Relaxed structures from a DFT study of ZnEt2 adsorbed on zinc-blende ZnS(110), with one H2S for each top Zn, a third of them split into SH and H

They can include metastable forms and reference structures, such as a clean host or a free molecule. Learned potentials proposed many of the starting structures, and made any amorphous part.

A slab (C4H22S36Zn31), relaxed in r2SCAN+rVV10 with the first 24 atoms held:
93
Lattice="11.3905 0 0 0 10.7391 0 0 0 34" pbc="T T F"
S 1.895 3.932 5.009
S 5.694 3.935 5.002
S 9.492 3.94 5
S 1.895 9.301 5.009
S 5.688 9.309 5
S 9.487 9.304 5.002
Zn 0.001 4.998 5.58
Zn 3.793 4.993 5.576
Zn 7.592 4.996 5.572
Zn 3.789 10.368 5.58
Zn 7.589 10.366 5.572
Zn 11.387 10.363 5.576
Zn 5.689 2.686 6.943
Zn 9.492 2.686 6.937
Zn 5.689 8.055 6.937
Zn 9.491 8.056 6.943
Zn 1.89 2.691 6.958
Zn 1.901 8.06 6.958
S 3.791 1.343 7.074
S 7.591 1.341 7.067
S 11.386 1.336 7.069
S -0.001 6.712 7.073
S 3.794 6.706 7.069
S 7.59 6.71 7.067
S 1.892 4.001 8.924
S 5.705 4.011 8.904
S 9.491 3.993 8.921
S 1.882 9.387 8.909
S 5.691 9.371 8.905
S 9.485 9.363 8.927
Zn 3.789 5.345 8.976
Zn 7.614 5.363 8.974
Zn 11.382 5.354 8.983
Zn 3.8 10.721 8.981
Zn 7.593 10.724 8.98
Zn 11.361 10.735 8.98
Zn 5.69 2.611 10.742
Zn 1.897 7.983 10.743
S 11.379 1.357 10.849
S 7.595 6.723 10.845
S 3.783 1.33 10.861
S 7.6 1.313 10.884
Zn 1.899 2.727 10.877
Zn 9.466 2.726 10.88
S 3.802 6.697 10.85
S 11.376 6.686 10.882
Zn 5.687 8.094 10.851
Zn 9.506 8.094 10.886
S 5.615 4.138 12.579
S 1.962 9.51 12.574
Zn 11.329 5.198 12.68
Zn 7.683 5.337 12.68
Zn 7.646 10.564 12.689
Zn 11.284 10.701 12.679
Zn 4.019 0.089 12.825
S 1.851 3.947 12.82
Zn 3.561 5.469 12.822
S 5.735 9.31 12.788
S 9.431 3.909 12.858
S 9.54 9.271 12.868
H 5.543 3.294 13.633
H 2.032 8.669 13.631
H 0.701 2.431 13.98
H 6.886 7.803 14.014
H 4.338 7.738 14.127
H 3.273 2.336 14.237
H 8.142 2.283 14.2
H 10.786 7.645 14.254
S 0.109 1.376 14.637
S 3.647 6.735 14.715
S 7.444 6.723 14.659
H 1.198 6.878 14.732
S 7.699 1.127 14.766
S 3.964 1.295 14.754
H 6.373 1.47 14.757
S 11.282 6.481 14.758
H 1.321 0.901 15.021
H 6.206 6.285 15.013
H 1.036 9.462 15.67
H 5.804 9.638 15.67
Zn 3.445 9.382 16.506
C 1.507 9.319 16.652
C 5.377 9.453 16.665
H 1.233 8.301 16.95
H 5.733 8.457 16.953
H 1.23 0.61 17.445
H 5.554 0.769 17.392
C 0.935 10.32 17.665
H 11.231 10.299 17.702
C 5.879 10.5 17.666
H 6.971 10.52 17.735
H 1.293 10.103 18.674
H 5.5 10.308 18.672

A slab (C4H22S36Zn31), relaxed in r2SCAN+rVV10 with the first 24 atoms held:
93
Lattice="11.3905 0 0 0 10.7391 0 0 0 34" pbc="T T F"
S 1.895 3.932 5.009
S 5.694 3.935 5.002
S 9.492 3.94 5
S 1.895 9.301 5.009
S 5.688 9.309 5
S 9.487 9.304 5.002
Zn 0.001 4.998 5.58
Zn 3.793 4.993 5.576
Zn 7.592 4.996 5.572
Zn 3.789 10.368 5.58
Zn 7.589 10.366 5.572
Zn 11.387 10.363 5.576
Zn 5.689 2.686 6.943
Zn 9.492 2.686 6.937
Zn 5.689 8.055 6.937
Zn 9.491 8.056 6.943
Zn 1.89 2.691 6.958
Zn 1.901 8.06 6.958
S 3.791 1.343 7.074
S 7.591 1.341 7.067
S 11.386 1.336 7.069
S -0.001 6.712 7.073
S 3.794 6.706 7.069
S 7.59 6.71 7.067
S 1.894 4.006 8.915
S 5.705 4.015 8.902
S 9.491 3.996 8.921
S 1.882 9.384 8.911
S 5.691 9.364 8.915
S 9.483 9.36 8.925
Zn 3.791 5.351 8.979
Zn 7.614 5.367 8.976
Zn 11.382 5.358 8.987
Zn 3.801 10.717 8.98
Zn 7.59 10.72 8.976
Zn 11.359 10.73 8.977
Zn 5.687 2.617 10.74
Zn 1.896 7.983 10.747
S 11.377 1.352 10.842
S 7.595 6.725 10.85
S 3.782 1.332 10.855
S 7.596 1.316 10.872
Zn 1.892 2.726 10.859
Zn 9.467 2.723 10.876
S 3.801 6.698 10.859
S 11.378 6.681 10.892
Zn 5.685 8.097 10.873
Zn 9.511 8.091 10.884
S 5.612 4.144 12.575
S 1.97 9.512 12.584
Zn 11.34 5.181 12.69
Zn 7.685 5.327 12.676
Zn 7.65 10.566 12.669
Zn 11.291 10.713 12.685
Zn 4.019 0.105 12.82
S 1.849 3.92 12.805
Zn 3.547 5.447 12.818
S 5.733 9.32 12.816
S 9.432 3.901 12.857
S 9.545 9.279 12.858
H 5.533 3.312 13.637
H 2.052 8.659 13.632
H 0.726 2.446 13.978
H 6.869 7.785 13.998
H 8.236 2.288 14.188
H 10.791 7.634 14.19
H 4.351 7.692 14.195
S 0.142 1.38 14.637
S 7.469 6.731 14.647
S 7.724 1.141 14.725
S 3.939 1.408 14.699
H 6.421 1.546 14.683
S 3.589 6.705 14.721
H 1.178 6.861 14.75
S 11.254 6.49 14.767
H 1.379 0.947 14.996
H 6.268 6.239 15.039
H 4.404 0.449 15.521
H 1.711 4.157 15.643
H 6.503 3.918 15.677
Zn 4.079 4.278 16.445
C 6.008 4.084 16.643
C 2.147 4.265 16.643
H 6.431 5.018 17.033
H 1.827 5.246 17.014
H 1.952 2.171 17.235
H 5.929 1.986 17.267
C 6.349 2.937 17.605
H 0.531 3.139 17.616
C 1.625 3.16 17.567
H 7.428 2.791 17.717
H 5.943 3.123 18.602
H 1.99 3.286 18.59

A slab (C4H22S36Zn31), relaxed in r2SCAN+rVV10 with the first 24 atoms held:
93
Lattice="11.3905 0 0 0 10.7391 0 0 0 34" pbc="T T F"
S 1.895 3.932 5.009
S 5.694 3.935 5.002
S 9.492 3.94 5
S 1.895 9.301 5.009
S 5.688 9.309 5
S 9.487 9.304 5.002
Zn 0.001 4.998 5.58
Zn 3.793 4.993 5.576
Zn 7.592 4.996 5.572
Zn 3.789 10.368 5.58
Zn 7.589 10.366 5.572
Zn 11.387 10.363 5.576
Zn 5.689 2.686 6.943
Zn 9.492 2.686 6.937
Zn 5.689 8.055 6.937
Zn 9.491 8.056 6.943
Zn 1.89 2.691 6.958
Zn 1.901 8.06 6.958
S 3.791 1.343 7.074
S 7.591 1.341 7.067
S 11.386 1.336 7.069
S -0.001 6.712 7.073
S 3.794 6.706 7.069
S 7.59 6.71 7.067
S 1.893 4.005 8.918
S 5.707 4.017 8.9
S 9.491 3.997 8.921
S 1.88 9.382 8.912
S 5.69 9.364 8.915
S 9.488 9.358 8.929
Zn 3.791 5.35 8.978
Zn 7.616 5.37 8.977
Zn 11.383 5.359 8.99
Zn 3.8 10.714 8.975
Zn 7.592 10.716 8.972
Zn 11.36 10.734 8.98
Zn 5.691 2.618 10.736
Zn 1.893 7.967 10.738
S 3.784 1.337 10.842
S 11.382 1.358 10.846
S 7.595 6.738 10.845
S 7.598 1.315 10.865
Zn 1.897 2.742 10.876
Zn 9.468 2.725 10.879
S 3.803 6.694 10.86
S 11.379 6.664 10.909
Zn 5.68 8.101 10.876
Zn 9.522 8.086 10.888
S 5.609 4.152 12.563
S 1.978 9.499 12.572
Zn 11.354 5.136 12.709
Zn 7.679 5.336 12.663
Zn 7.65 10.567 12.656
Zn 11.306 10.705 12.667
Zn 4.013 0.104 12.795
S 1.852 3.878 12.844
Zn 3.513 5.426 12.807
S 5.731 9.329 12.821
S 9.413 3.905 12.855
S 9.55 9.286 12.863
H 5.554 3.329 13.632
H 2.061 8.651 13.624
H 6.864 7.79 14
H 8.269 2.304 14.149
H 10.795 7.617 14.175
H 4.353 7.673 14.191
S 7.46 6.732 14.644
S 7.757 1.161 14.707
S 0.199 1.324 14.664
H 1.583 1.393 14.677
S 3.873 1.444 14.655
H 6.462 1.579 14.705
S 3.583 6.691 14.713
H 1.178 6.85 14.749
S 11.253 6.481 14.772
H 6.257 6.241 15.03
H 0.172 0.284 15.521
H 4.211 0.473 15.526
H 6.494 3.925 15.665
H 1.691 4.138 15.66
Zn 4.067 4.279 16.436
C 5.998 4.082 16.633
C 2.138 4.242 16.656
H 6.42 5.013 17.03
H 1.81 5.214 17.042
H 5.923 1.978 17.24
H 1.972 2.138 17.223
C 6.341 2.928 17.584
H 0.546 3.087 17.633
C 1.64 3.12 17.572
H 7.42 2.781 17.695
H 5.935 3.105 18.583
H 2.015 3.235 18.592
